First-principles data

* ordered Mg0.2Cd0.8Te (R3m): r2SCAN hole eff. mass (directional harmonic avg.) 0.269 m_0
* CaP2O4 (I4/mmm): r2SCAN hole eff. mass (directional harmonic avg.) 0.615 m_0